Computed values

According to CCSD(T)//ωB97X-D3(BJ), the gas-phase oxidative-addition pathway from MoI$_4$ + HI to MoHI$_5$ (remark: the same calculation in ωB97M-V missed its lab check on transition metals' reaction enthalpies) has an enthalpy change of the reaction at 298 K of 68.9 kJ mol⁻¹.
According to r2SCAN, a substitutional S impurity at the O site paired with a substitutional Sc impurity at the Hf site in baddeleyite-type HfO$_2$ (charge +3, on the O site with 3 Hf at 2.04 to 2.14 Å, atom: Sc with 6 O at 2.02 to 2.39 Å and 1 S at 2.48 Å, part of the defect) has a ground-state q$_{Bader}$(Sc) of 2.03 e.
According to r²SCAN on HSE06 geometries, a substitutional Mg impurity at the B site paired with a N antisite on the B site in hexagonal BN (at the measured lattice, charge 0, spin 1/2, about C1 symmetry, nucleus: N with 3 N at 1.31 to 1.41 Å, part of the defect and with the most spin) (remark: in a test radical the isotropic part was over 25% off the all-electron value) has an isotropic hyperfine parameter A$_{iso}$ of ¹⁴N of 52.7 MHz and a ¹⁴N dipolar HFCC A$_{dip}$ (A∥ = A$_{iso}$ + 2A_dip) of 29.3 MHz.
According to optB86b-vdW, monolayer ZrSe2 on a polar monolayer of CuBiP2Se6 (√3×√3 on 1×1 cells, rotated by 30°, the polar layer strained to fit, the polar layer's dipole away from ZrSe2, which lies on its side without the Cu) (remark: not checked against measurements; sensitive to the choice of valence shells) has an interlayer BE of 22.04 meV Å⁻² and an interlayer spacing d (between the facing atomic planes) of 3.070 Å.
At the HSE06 level, an oxygen vacancy close to the interface between amorphous SiO$_2$ and (010) β-Ga$_2$O$_3$ (0.8 Å into the β-Ga2O3 from interface 1, at a site bonded to 2 Ga + 1 Si, Fermi level at the VBM of β-Ga2O3, against O2 molecules) (remark: one site in one model; not checked against measurements) shows a formation energy of the +1 charge state of 2.31 eV and a formation energy of the 0 charge state of 5.17 eV.
At the TASK level, a Ge vacancy near the interface of pseudomorphic Si on Si0.75Ge0.25(001) (depth in Si$_{0.75}$Ge$_{0.25}$ = 7.5 Å relative to interface 1, first-shell neighbours 2×Ge, 2×Si) (remark: one site in one model; includes a wider rearrangement of the stack; the same calculation in HSE06 missed its lab check) shows a U_eff (q = +1) of 0.18 eV and a U_eff (q = 0) of 0.43 eV.
According to r²SCAN+rVV10 with HSE06 band edges, a substitutional Ba impurity at the Bi site in monoclinic BiSbTe$_3$ (P2/m, monoclinic) (alloy with ordered site occupancies) (remark: this method missed its lab check) has a most positive thermodynamically stable charge state of 0.00 e and a lower end of the stable charge-state range of -1 e.
According to r2SCAN, an O atom (bonded to 3 In; 2.81 Å from the defect) at an O vacancy holding one H (charge +1; as H on metal; the missing O was bonded to 4 In; nearest metals In at 2.1 Å, In at 2.1 Å, In at 2.4 Å, In at 2.5 Å and In at 3.5 Å) in amorphous In2O3 (remark: such values missed their lab check; a learned potential made the glass) has a ¹⁷O QCC (C_Q) of 5.18 MHz and an EFG tensor asymmetry of 0.89.